1. SiHCl₃(ads) → SiHCl₂(ads) + Cl(ads) on Si-terminated NbSi₂(101̄2) at an Cl precoverage of 9.1 nm⁻², 1.53 nm² cell: harmonic transition-state theory on RPBE//rev-vdW-DF2 (remark: the surface itself rearranges; the layer rearranges into a lower form than its reference; an adsorbed state may be short-lived; the layer has a lower arrangement that the search missed; counts from the reactant's rearranged layer; the top may be too high, as its layer is in a higher form than the reactant's; the search may have missed a lower arrangement of the layer; may include a further rebuilding of the surface; the reactant is unbound in this method, so this means little) lg(k_fwd/s⁻¹) at 200 °C -24.2, lg(k_fwd/s⁻¹) at 300 °C -18.0, lg(k_fwd/s⁻¹) at 400 °C -13.6
2. cassiterite (SnO₂), zinc on the tin site next to an oxygen vacancy, in its lowest form at each charge: DD-r²SCAN (remark: not checked against measurements) relaxation volume of the defect with charge 0 0.7 Å3, slope of the defect formation energy versus biaxial strain in the (001) plane (tensile positive) for charge state 0 -15 meV/%, formation energy change per unit tensile strain under [100] uniaxial stress, defect charge 0 -3 meV/%
3. tantalum phosphide (TaP) (No. 109), NbAs-type structure: DFT-r2SCAN QTAIM atomic charge of Ta surrounded by 6 P 1.29 e, QTAIM atomic charge of P surrounded by 6 Ta -1.29 e
4. Sb at the Σ5 (310)[001] symmetric tilt grain boundary in bcc Mo, one solute atom per 0.78 nm²: DFT-r2SCAN (remark: only its sign was checked against measurements) Rice-Wang strengthening energy per solute atom (positive = strengthening, negative = embrittling), solute in its most stable site on either fracture surface -2.63 eV, ΔW_sep (solute at its lowest-energy fracture-surface site) -0.54 J/m²
5. 4H-SiC with SiO₂ films on its polar faces, Si atom (bonded to 3 C at 1.86 to 1.88 Å; 2.7 Å from the defect's centre; 0.9 Å into the 4H-SiC from the interface at the Si face (0001) of 4H-SiC) at interstitial H (charge 0; spin moment 1 μB; 1.2 Å into the amorphous SiO2 from the interface at the Si face (0001) of 4H-SiC) in a stack: r²SCAN ΔSCF on HSE06 geometries (remark: atoms' shifts narrowly missed their lab check; one small model of the interface; the mean of any spin-split line; the frozen core made Si's shifts 12% too large in test molecules) ΔBE(Si 2p) vs. the interior average of defect-free 4H-SiC -0.48 eV
6. glassy Ga₂O₃, O atom (bonded to 3 Ga; 3.17 Å from the defect) at an O vacancy (charge 0; the missing O was bonded to 3 Ga; nearest metals Ga at 1.6 Å, Ga at 1.8 Å, Ga at 2.1 Å, Ga at 3.1 Å and Ga at 3.3 Å): HSE06 on r²SCAN geometries (remark: such values missed their lab check; a learned potential made the glass; the sign means little, as η is near 1) C_Q(¹⁷O) 4.92 MHz
7. diffusion of the pair of substitutional P and a vacancy on Ru sites along the Σ7 (321)[-111] symmetric tilt grain boundary in CsCl-type RuAl: RPBE (remark: not checked against measurements; the defect's lowest form includes an antisite, and might come apart; a path might leave an antisite behind) [1̄11] migration barrier 2.67 eV, [14̄5] migration barrier 2.67 eV, excess migration barrier over bulk for the easiest direction 0.42 eV, migration barrier in the easiest direction minus the bulk's, plus the segregation energy -2.10 eV
8. tantalum nitride (TaN) (No. 187), one I atom captured by the Ta monovacancy, I next to 6 N and 8 Ta, including the vacancy's formation, I taken from HI with release of H2, removed Ta referred to the pure element: PBEsol on rescaled r²SCAN geometries (remark: not checked against measurements) solution energy E_sol excluding zero-point energy 8.24 eV, zero-point-corrected dissolution energy (zero-point term from r²SCAN) 8.26 eV
9. amorphous In2O3, 9 O atoms (those within 4 Å of the defect) at an O vacancy (charge +2; the missing O was bonded to 3 In; nearest metals In at 2.1 Å, In at 2.2 Å, In at 2.5 Å, In at 3.4 Å and In at 3.8 Å): DFT-r2SCAN (remark: not checked against measurements; a learned potential made the glass; without the cell's charged background, about 0.2 eV higher per unit of positive charge) mean O 1s binding energy shift in the initial-state approximation, relative to the same atoms without the defect 0.26 eV
10. α-Al₂O₃, bismuth on the aluminum site, charge +1, spin 1/2, about C3 symmetry, nucleus: Al with 6 O at 1.80 to 1.98 Å, 2.96 Å from the atom with the most spin, mean of 3 alike: DFT-HSE06 (remark: the isotropic part lacks core polarization) smallest-magnitude principal value of the ²⁷Al hyperfine tensor -3.90 MHz, principal ²⁷Al hyperfine coupling of second-largest magnitude -4.65 MHz, ²⁷Al principal hyperfine constant A_ii (largest in magnitude) -5.04 MHz
11. Sc-O bond breaking by aqueous H₂O₂ in the Sc(OH)₂(H₂O)-OSi(OH)₃ cluster model of Sc silicate without splitting the etchant's O-O bond, 3 further explicit waters, etchant at 1 mol/L, an alternative to the lowest path found, a path on which the metal first binds the new group: PBE0-D3(BJ)/SMD//B3LYP-D4 (remark: this method missed its lab check; rough, as a constrained structure stands in for a saddle; the metal has fewer neighbors than in many solids, so may react far more easily than its film; the metal may hold too few waters; ωB97M-V's barriers on metals are below measured ones; forms with a further bridge, which can be much lower, were left out) ΔG‡(25 °C, largest rise from reactants or any earlier minimum) 49.4 kJ/mol
12. OH-terminated amorphous SiO₂ (4.1 OH nm⁻²), etch step (*O)SiCl3 + Cl2(g) → *OCl + SiCl4(g) (Cl2 breaking the last Si-O back bond; once the site has reacted with 2 HCl), at the Si that starts bonded to O at 1.61, Cl at 2.01, Cl at 2.03 and Cl at 2.04 Å, whose 1.61 Å bond breaks, 1.45 nm² cell: RPBE//r²SCAN+rVV10 (remark: not checked against measurements; one patch of a glass that a learned potential made; one site of one small amorphous model; the surface is metastable, as it has a lower form) adsorption energy of the pre-reaction complex (negative if exothermic) 0.07 eV, energy of reaction for infinitely separated reactants and products 1.06 eV, rxn energy (sep. reactants → sep. products, best site found) 1.00 eV, ΔE (separated reactants → adsorbed products) 1.25 eV, desorption energy of the gas-phase product -0.18 eV
13. amorphous InGaZnO4 with 6.9 OH per nm², surface O atom (bonded to Ga and In, and to Hf of the adsorbate; 0.4 Å below the adsorbate-free surface's top heavy atom) beside reacted Hf(NEtMe)4 (turned into C12H33HfN4 (with H from the slab, on Ga and O)), coverage 0.43 per nm²: r²SCAN+rVV10 (remark: one small patch, and a learned potential made the glass; the surface is metastable, as it has a lower form; other products may be lower) d_O-Ga 1.93 Å, d_O-In 2.06 Å, bond length between surface O and adsorbate Hf 2.11 Å
14. wet-etch step in which H₃PO₄ and H₃O⁺ in water jointly break the Si-O bond of the SiO₂ cluster model Si(OH)₂F-OSi(OH)₃, 3 further explicit waters, etchant at 1 mol/L, its parts already together, associative path: LC-ωPBE-D3(BJ)/SMD//B3LYP-D4 (remark: this method missed its lab check) ΔG‡(25 °C, largest rise from reactants or any earlier minimum) 60.1 kJ/mol, log10 of the reaction rate per bond in 1/s from the Eyring equation at 25 °C with the preassociated etchant complex at 1 M 2.3
15. reaction Rh(acac)(cod)* → Rh(acac)* + cod* on Rh(111) precovered with 5.7 NH per nm², 1.57 nm² cell, acac: acetylacetonate, cod: 1,5-cyclooctadiene: RPBE//rev-vdW-DF2 (remark: only an estimate, as no saddle converged; the reactant is unbound in this method, so this means little) activation energy (E_a) relative to the adsorbed reactant state 2.42 eV
16. wurtzite AlN, beryllium on the aluminum site next to a nitrogen vacancy, charge +1, spin 1/2, about Cs symmetry, nucleus: Al with 3 N at 1.82 to 1.83 Å, 3.45 Å from the atom with the most spin: DFT-HSE06 (remark: the isotropic part lacks core polarization) smallest-magnitude principal value of the ²⁷Al hyperfine tensor 0.39 MHz, principal ²⁷Al hyperfine coupling of second-largest magnitude 0.52 MHz, ²⁷Al principal hyperfine constant A_ii (largest in magnitude) 23.2 MHz
17. amorphous In-Ga-Zn-O (In:Ga:Zn = 2:1:2), O atom (bonded to 1 In and 3 Zn; 3.85 Å from the defect) at interstitial H (charge -1; as a hydroxyl; nearest metals Zn at 2.5 Å, In at 2.8 Å, In at 3.0 Å, In at 3.1 Å and Zn at 3.2 Å): DFT-r2SCAN (remark: such values missed their lab check; a learned potential made the glass; metals trap two of the electrons, and in HSE06 such forms are almost never as stable as charge +1) C_Q(¹⁷O) 3.23 MHz, quadrupole asymmetry parameter η 0.68
18. m-ZrO₂, gallium on the zirconium site next to an oxygen vacancy, charge +2, spin 1/2, on the O site with 3 Zr at a mean 2.09 Å, about C1 symmetry, nucleus: Zr with 7 O at 2.04 to 2.30 Å, 4.47 Å from the atom with the most spin: r²SCAN on HSE06 geometries (remark: the isotropic part is numerically unsure by about 3 MHz; the isotropic part lacks core polarization; in a test radical the isotropic part was over 25% off the all-electron value) isotropic ⁹¹Zr HFCC -1.81 MHz
19. amorphous In-Ga oxide (In:Ga = 1:1), O atom (bonded to 3 In; 3.28 Å from the defect) at an O vacancy (charge 0; the missing O was bonded to 3 In and 1 Ga; nearest metals Ga at 1.6 Å, In at 2.1 Å, In at 2.3 Å, In at 2.6 Å and In at 3.2 Å): DFT-r2SCAN (remark: such values missed their lab check; a learned potential made the glass; the sign means little, as η is near 1) C_Q(¹⁷O) -4.47 MHz, quadrupole asymmetry parameter η 0.97
20. reaction WOF4(g) + 2 HCHO(g) → W(s) + CO2(g) + CO(g) + 4 HF(g): CCSD(T) with measured sublimation enthalpies enthalpy of reaction at 298 K 1.07 eV
21. Ca-Sn co-doped wurtzite GaN with 4.17% Ca and 4.17% Sn on the cation sites, stress-free, one quasi-random Ga44Ca2Sn2N48 cell: DFT-r2SCAN (remark: not checked against measurements) ε_11^S (static, ⊥ c) 9.93, clamped static relative permittivity along the c axis 11.08
22. cubic BN, chromium on the boron site, charge 0, spin 3/2, about C2v symmetry, nucleus: B with 4 N at 1.53 to 1.58 Å, 2.66 Å from the atom with the most spin, mean of 4 alike: r²SCAN on HSE06 geometries (remark: in a test radical the isotropic part was over 25% off the all-electron value) isotropic ¹¹B hyperfine coupling constant 6.97 MHz, axial part b of the boron-11 hyperfine tensor (where A∥ = a + 2b) 1.25 MHz
23. V_S–F pair near the amorphous Al₂O₃/1L MoS₂ heterointerface, 1.5 Å into the monolayer MoS2 from interface 1: HSE06+D3(BJ) (remark: one site in one model; not checked against measurements) fluorine binding energy (positive when bound, relative to the free atom) for a charge-conserving reaction at q = +1 5.42 eV, fluorine binding energy (positive when bound, relative to the free atom) for a charge-conserving reaction at q = 0 4.32 eV, E_bind (free F atom reference, >0 = bound), E_F = E_VBM of single-layer MoS₂ 5.42 eV, binding energy relative to a free F atom, positive if bound, Fermi level at the gap center of 1L MoS₂ 4.47 eV, E_b (>0 bound, free F atom reference) with E_F at the CBM of ML MoS₂ 3.67 eV
24. dicobalt hexacarbonyl tert-butylacetylene adsorbed on fluorinated bixbyite Y2O3(111), with 3.1 bridging F per nm², coverage 0.52 per nm², intact: ωB97M-V//r²SCAN+rVV10 (remark: not checked against measurements; a bond of the surface opens) energy of adsorption, negative when adsorption is favorable -1.39 eV